* monoclinic Sn2SrRbCsS4 (Cm): LAK (remark: doubtful: it includes the strain energy of another functional's geometry) energy of mixing from Cs2SrSn2S4 and Rb2SrSn2S4 in the C2/m structure 3.057 meV/atom